Computed values

## wurtzite ZnO (P63mc), interstitial F, charge -1
DFT-HSE06 results
d(F–Zn) for the 3 closest Zn atoms: 2.03 Å
F–Zn stretching force constant for the 3 nearest Zn neighbors: 4.8 eV/Å²
d(F–O) for the 3 closest O atoms: 2.38 Å
F–O stretching force constant for the 3 nearest O neighbors: 5.3 eV/Å²
d(F–O) for the 4th–6th nearest O atoms: 2.51 Å
bond-stretching force constant k between F and its 4th through 6th closest O atoms: 3.9 eV/Å²